OH on Mo(321) in the presence of preadsorbed acac (1.8 ligands/nm²), 1.67 nm² cell, acac: acetylacetonate by rev-vdW-DF2 (remark: the layer has a lower arrangement that the search missed) -> shortest O–Mo bond length between adsorbate and surface 2.12 Å, intra-adsorbate O–H bond length 0.98 Å